## Ni4AgCuSb2 (Pm)
PBEsol results
mean bond length between the Sb site and its 12 nearest neighbours: 2.722 Å

## SbIn (C2/m, #12)
PBEsol results
mean bond length between the Sb site and its 12 nearest neighbours: 3.384 Å